DFT results

r2SCAN gives a dilute Ge solute in alpha-Ti (space group P63/mmc) a heat of solution of germanium on the titanium sublattice of -1.42 eV, an E_sol(Ge_Ti) at the solubility limit of 0.59 eV and a Ge_Ti defect relaxation volume ΔV_rel of -5.1 Å3.